Simulation summary

Task: estimate the rev-vdW-DF2 result for an ordered monolayer of the carboxylic acid C12H25NO2 (R-COOH → RCOO* + ½ H2, R = 11-aminoundecyl) on clean TiN(100) (surface density 3.2 molecules per nm², 2 in each cell) (remark: not checked against measurements).
Answer: monolayer formation energy per molecule from the uncoated substrate and the vapor (negative values favorable) -3.16 eV, monolayer formation energy per unit area from the uncoated surface and the gas (negative if favourable) -10.1 eV/nm² and bare-substrate work function 3.18 eV

Task: estimate the LAK on r2SCAN geometries result for a Ga atom (bonded to 4 O at 1.84 to 1.88 Å) in a-Ga-Zn-O (cation ratio Ga:Zn = 2:1) (quenched sample no. 5, free of defects) (remark: such values missed their lab check; a learned potential made the glass).
Answer: gallium-71 quadrupolar coupling C_Q 33.0 MHz